Calculated properties

Q: What does r²SCAN give for N replacing O in amorphous Al2O3 between ruthenium (0001) electrodes (5.6 Å from the electrode's outer plane at interface 1, in the amorphous Al2O3, at a site bonded to 3 Al, 10.5×10¹³ per cm²) (remark: one site in one model)?
A: The charge state at the electrode's Fermi level is -1 e, the number of Bader electrons that the electrode gains from the defect is -0.33, the Bader charge of the N atom is -2.46 e and the length of the N atom's shortest bond, to Al is 1.890 Å.

Task: estimate the LAK result for carbon on oxygen's site in a stack of monoclinic HfO2(010) sandwiched between Mo(110) electrodes (9.8 Å from the electrode's outer plane at interface 1, in the monoclinic HfO2, at a site bonded to 3 Hf, 9.4×10¹³ per cm²) (remark: one site in one model).
Answer: charge state at the electrode's Fermi level -2 e, number of Bader electrons that the electrode gains from the defect -0.54 and Bader charge of the C atom -1.88 e

Task: estimate the HSE result for the F_O substitutional defect in the TiN(001)/m-HfO2(010)/TiN(001) heterostructure with 3.7 O/nm² in excess (4.7 Å from the electrode's outer plane at interface 1, in the monoclinic HfO2, at a site bonded to 3 Hf, 9.4×10¹³ per cm²) (remark: one site in one model; the charge is unsure).
Answer: charge state at the electrode's Fermi level 1 e